DFT results

r²SCAN run on LaRh2PdGa4 (R-3m) finished: per-atom electron population of the occupied Pd(4d) states = 9.2, EF-referenced center of mass of the occupied Pd 4d partial DOS = -3.99 eV, per-atom electron population of the occupied Ga(4s) states = 1.1, EF-referenced center of mass of the occupied Ga 4s partial DOS = -6.95 eV, per-atom electron population of the occupied Ga(4p) states = 2.0, EF-referenced center of mass of the occupied Ga 4p partial DOS = -3.53 eV
r²SCAN run on ScTi2NiCu2Al3 (Amm2) finished: per-atom electron population of the occupied Cu(3d) states = 9.6, EF-referenced center of mass of the occupied Cu 3d partial DOS = -3.62 eV, per-atom electron population of the occupied Al(3p) states = 2.6, EF-referenced center of mass of the occupied Al 3p partial DOS = -3.04 eV
r²SCAN run on Au4InBiSb2 (I4/mmm) finished: per-atom electron population of the occupied Bi(6s) states = 1.9, EF-referenced center of mass of the occupied Bi 6s partial DOS = -11.01 eV, per-atom electron population of the occupied Bi(6p) states = 3.2, EF-referenced center of mass of the occupied Bi 6p partial DOS = -3.26 eV, per-atom electron population of the occupied Sb(5s) states = 1.8, EF-referenced center of mass of the occupied Sb 5s partial DOS = -9.21 eV
r2SCAN+U run on F5FeK2 (C2/m, No. 12) finished: per-atom electron population of the occupied K(3p) states = 6.0, mean energy of the filled potassium 3p states measured from the valence band edge = -9.95 eV, per-atom electron population of the occupied Fe(3d) states = 5.5, mean energy of the filled iron 3d states measured from the valence band edge = -4.83 eV, per-atom electron population of the occupied F(2p) states = 5.7, mean energy of the filled fluorine 2p states measured from the valence band edge = -1.84 eV
r2SCAN+rVV10 run on I6In2LiSc (R3, No. 146) finished: per-atom electron population of the occupied Sc(3d) states = 1.6, per-atom electron population of the occupied In(5s) states = 2.0, mean energy of the filled indium 5s states measured from the valence band edge = -2.59 eV, per-atom electron population of the occupied In(5p) states = 0.9, per-atom electron population of the occupied I(5p) states = 5.4, mean energy of the filled iodine 5p states measured from the valence band edge = -2.01 eV
r²SCAN run on LaSc5 (Cm, No. 8) finished: per-atom electron population of the occupied La(5d) states = 2.9, EF-referenced center of mass of the occupied La 5d partial DOS = -1.20 eV, per-atom electron population of the occupied La(4f) states = 0.1, EF-referenced center of mass of the occupied La 4f partial DOS = -0.61 eV, per-atom electron population of the occupied Sc(3d) states = 1.8, EF-referenced center of mass of the occupied Sc 3d partial DOS = -0.85 eV
r2SCAN+rVV10 run on OSb3Sr4Tl (I4/mcm, No. 140) finished: per-atom electron population of the occupied Sb(5p) states = 4.3, EF-referenced center of mass of the occupied Sb 5p partial DOS = -2.62 eV, per-atom electron population of the occupied O(2p) states = 5.4, EF-referenced center of mass of the occupied O 2p partial DOS = -4.06 eV
r²SCAN run on CTc2 (P63/mmc, No. 194) finished: per-atom electron population of the occupied Tc(4d) states = 5.8, EF-referenced center of mass of the occupied Tc 4d partial DOS = -3.18 eV, per-atom electron population of the occupied C(2p) states = 3.2, EF-referenced center of mass of the occupied C 2p partial DOS = -4.84 eV